Computed values

Crystal	Case	Theory	Remark	Result
Q³ α-cristobalite SiO2(101) surface (4.9 SiOH nm⁻²)	band of the torsion of OH bonded to Si (one mode per cell) at the reacting site after the step O-H* + HfI4 → O-HfI3* + HI, A_cell = 1.6 nm²	rev-vdW-DF2	not checked against measurements; the product may have lower forms	infrared intensity per cell for polarization perpendicular to the surface 0.0 km/mol
H-terminated Si(100)-(2×1) (one H per dimer atom)	band of the C-H stretch of CH2 bonded to C and N (the 4th highest in wavenumber of 4 such; one mode per cell) at the reacting site after the step Si-H* + Hf(NEt2)4 → Si-Hf(NEt2)3* + HNEt2, A_cell = 1.2 nm²	GGA-PBEsol	not checked against measurements; the product may have lower forms; rough, from few k-points	total in-plane IR intensity per cell (both components added) 84 km/mol